[PBE0-D3(BJ)//ωB97X-D3(BJ)] electron-induced loss of a singly charged hydrogen cation from gas-phase SiH2F leaving neutral SiHF and 2 free electrons (remark: not checked against measurements): thermochemical onset at 0 K = 16.19 eV
[PBE0-D3(BJ)//ωB97X-D3(BJ)] electron-induced loss of a singly charged hydrogen cation from gas-phase CuHCl leaving neutral CuCl and 2 free electrons (remark: not checked against measurements): thermochemical onset at 0 K = 15.11 eV
[PBE0-D3(BJ)//ωB97X-D3(BJ)] Mo(CO)2(PF3)⁻ formation through loss of neutral CO in DEA to gaseous Mo(CO)3(PF3) (remark: not checked against measurements): thermochemical onset at 0 K = 0.27 eV
[r2SCAN-D4//ωB97X-D3(BJ)] gas-phase dissociative electron attachment e⁻ + NiCp(OH) → Ni(OH) + Cp⁻ (remark: not checked against measurements): thermochemical onset at 0 K = 1.99 eV
[ωB97M-V//ωB97X-D3(BJ)] the gas-phase ion-pair formation e⁻ + ClO3F → ClO2F⁺ (as loosely held pieces) + O⁻ + e⁻ (remark: not checked against measurements): thermochemical onset at 0 K = 13.19 eV
[CCSD(T)//ωB97X-D3(BJ)] gas-phase dissociative ionization e⁻ + GaMe3(AsH3) → GaMe2(AsH3)⁺ + CH3 + 2 e⁻ (remark: not checked against measurements): thermochemical onset at 0 K = 8.55 eV
[ωB97M-V//ωB97X-D3(BJ)] I atom elimination from SiBr2I2 upon gas-phase electron capture to leave the SiBr2I⁻ anion (remark: not checked against measurements): thermochemical onset at 0 K = -0.38 eV
[B2GP-PLYP-D3(BJ)//ωB97X-D3(BJ)] F atom elimination from C3F6 upon gas-phase electron capture to leave the CF3CFCF⁻ anion, parent molecule: hexafluoropropene (remark: not checked against measurements): thermochemical onset at 0 K = 2.62 eV
[r2SCAN-D4//ωB97X-D3(BJ)] the gas-phase dissociative ionization e⁻ + CCl2I2 → CClI2 + Cl⁺ + 2 e⁻: thermochemical onset at 0 K = 15.66 eV
[ωB97M-V//ωB97X-D3(BJ)] gas-phase dissociative electron attachment e⁻ + SbMe2 → SbMe⁻ + CH3 (remark: not checked against measurements): thermochemical onset at 0 K = 1.29 eV
[r2SCAN-D4//ωB97X-D3(BJ)] SiCl(NH2)⁻ formation through loss of neutral NH2 in DEA to gaseous SiCl(NH2)2 (remark: not checked against measurements): thermochemical onset at 0 K = 2.30 eV
[ωB97M-V//ωB97X-D3(BJ)] gas-phase dissociative electron attachment e⁻ + AsPhCl2 → AsPhCl + Cl⁻ (remark: not checked against measurements): thermochemical onset at 0 K = -0.39 eV
[CCSD(T)//ωB97X-D3(BJ)] the gas-phase dissociative ionization e⁻ + MnO(OH)2 → Mn(OH)2⁺ + O + 2 e⁻ (remark: not checked against measurements; some of this molecule's thresholds have a large triples correction; spin-contaminated): thermochemical onset at 0 K = 12.49 eV
[PBE0-D3(BJ)//ωB97X-D3(BJ)] ion-pair production in the gas phase (e + HfCl4(C2H4) → HfCl3(C2H4)⁺ + Cl⁻ + e) (remark: not checked against measurements): thermochemical onset at 0 K = 7.68 eV
[r2SCAN-D4//ωB97X-D3(BJ)] gas-phase dissociative ionization e⁻ + GeMe3(NEt2) → GeMe2(NEt2) + CH3⁺ + 2 e⁻ (remark: not checked against measurements): thermochemical onset at 0 K = 13.10 eV
[CCSD(T)//ωB97X-D3(BJ)] gas-phase dissociative ionization e⁻ + HfF2(NMe2) → HfF(NMe2)⁺ + F + 2 e⁻ (remark: not checked against measurements): thermochemical onset at 0 K = 13.30 eV
[B2GP-PLYP-D3(BJ)//ωB97X-D3(BJ)] the gas-phase dissociative ionization e⁻ + GaH2(OtBu) → GaH2⁺ + OtBu + 2 e⁻ (remark: not checked against measurements): thermochemical onset at 0 K = 11.14 eV
[CCSD(T)//ωB97X-D3(BJ)] gas-phase dissociative electron attachment e⁻ + SiMe(NH2) → SiMe + NH2⁻ (remark: not checked against measurements): thermochemical onset at 0 K = 3.78 eV
[PBE0-D3(BJ)//ωB97X-D3(BJ)] gas-phase dissociative electron attachment e⁻ + SiH2(NEt2)2 → SiH2(NEt2)⁻ + NEt2 (remark: not checked against measurements): thermochemical onset at 0 K = 2.72 eV
[B2GP-PLYP-D3(BJ)//ωB97X-D3(BJ)] gas-phase dissociative ionization e⁻ + MgCp(NCO) → MgCp⁺ + NCO + 2 e⁻ (remark: not checked against measurements): thermochemical onset at 0 K = 11.55 eV
[B2GP-PLYP-D3(BJ)//ωB97X-D3(BJ)] the gas-phase dissociative ionization e⁻ + ZrCl2Br → ZrClBr⁺ + Cl + 2 e⁻ (remark: not checked against measurements): thermochemical onset at 0 K = 12.45 eV
[B2GP-PLYP-D3(BJ)//ωB97X-D3(BJ)] ion-pair production in the gas phase (e + AlFBr → AlBr⁺ + F⁻ + e) (remark: not checked against measurements): thermochemical onset at 0 K = 10.25 eV
[CCSD(T)//ωB97X-D3(BJ)] dissociation of an isolated SeOF2 molecule into SeOF and F⁻ upon capture of a free electron (remark: not checked against measurements): thermochemical onset at 0 K = 0.43 eV
[B2GP-PLYP-D3(BJ)//ωB97X-D3(BJ)] gas-phase dissociative electron attachment e⁻ + SiPh(OMe)3 → Si(OMe)3⁻ + Ph (remark: not checked against measurements): thermochemical onset at 0 K = 3.32 eV
[r2SCAN-D4//ωB97X-D3(BJ)] the gas-phase dissociative ionization e⁻ + SnCl2(NCMe) → SnCl(NCMe)⁺ + Cl + 2 e⁻, NCMe: acetonitrile (remark: not checked against measurements): thermochemical onset at 0 K = 10.03 eV
[r2SCAN-D4//ωB97X-D3(BJ)] the gas-phase ion-pair formation e⁻ + Ta(O)Me → TaO⁺ + CH3⁻ + e⁻ (remark: not checked against measurements): thermochemical onset at 0 K = 10.63 eV
[B2GP-PLYP-D3(BJ)//ωB97X-D3(BJ)] electron-induced heterolytic dissociation RuBr2(CO)4 → RuBr2(CO)3⁻ + CO⁺ in the gas phase (remark: not checked against measurements): thermochemical onset at 0 K = 12.36 eV
[ωB97M-V//ωB97X-D3(BJ)] gas-phase electron-impact dissociative ionization W(NH3) + e⁻ → NH3⁺ + W + 2e⁻ (remark: not checked against measurements; a ground state's spin is unsure): thermochemical onset at 0 K = 11.30 eV
[PBE0-D3(BJ)//ωB97X-D3(BJ)] gas-phase dissociative ionization e⁻ + SiMe3(acac) → SiMe2(acac) + CH3⁺ + 2 e⁻, acac: acetylacetonato (remark: not checked against measurements): thermochemical onset at 0 K = 11.72 eV
[B2GP-PLYP-D3(BJ)//ωB97X-D3(BJ)] F atom elimination from GaHF2 upon gas-phase electron capture to leave the GaHF⁻ anion (remark: not checked against measurements): thermochemical onset at 0 K = 3.82 eV
[CCSD(T)//ωB97X-D3(BJ)] gas-phase dissociative ionization e⁻ + nPrSH → CH3CH2CHSH⁺ + H + 2 e⁻, parent molecule: 1-propanethiol (remark: not checked against measurements): thermochemical onset at 0 K = 10.75 eV
[B2GP-PLYP-D3(BJ)//ωB97X-D3(BJ)] gas-phase dissociative ionization e⁻ + SiCl2(OSiMe3) → SiCl(OSiMe3) + Cl⁺ + 2 e⁻ (remark: not checked against measurements): thermochemical onset at 0 K = 15.67 eV